CsTl2F3 (Pmc21) was studied in r²SCAN+rVV10, where its fluorine 2p occupation number per atom equals 5.7 and its occupied F 2p band centre relative to the VBM equals -2.67 eV.